Computed values

MS2 run on cubic ZnOsCs₂C₆N₆ (space group Fm3̄m, No. 225) finished: volume = 19 Å^3/atom
rVV10 run on monoclinic Zr₄P₂SeS₃ (space group Pm, No. 6) finished: compression modulus = 52 GPa
r²SCAN run on TiAu4 (space group I4/m), +1.5% uniaxial strain along [100] (remark: without LO-TO splitting) finished: top zone-centre optical mode = 204 cm^-1
optB88-vdW run on orthorhombic Lu₂S₂Te (space group Immm, No. 71) (remark: without LO-TO splitting) finished: top zone-centre optical mode = 322 cm^-1
HSE run on NiPd2Zn (space group Fm-3m), on the lattice of NiAu2Zn finished: magnetic moment = 0.3 μ_B/atom
r²SCAN run on trigonal In₄NAs₃ (space group P3m1, No. 156), at p = 1.5 GPa finished: unit cell dimension a = 4.094 Å, cell length c = 13.50 Å, volumetric mass density = 5.915 g/cc, ⟨dNN⟩ = 2.445 Å, minimum distance from In to its nearest neighbors = 2.157 Å, distance from In to its farthest first-shell neighbor = 2.629 Å
GGA-PBEsol run on monoclinic Ni₂CoAu₃O₆ (space group C2/m, No. 12) (remark: not the ground state; doubtful: the cell and its end members may not have kept one structure) finished: formation energy referenced to the R3̄m phases of AuCoO₂ and AuNiO₂ = -0.621 meV/atom
rSCAN run on YPt3P (space group P4mm) finished: formation energy per atom = -1.1 eV per atom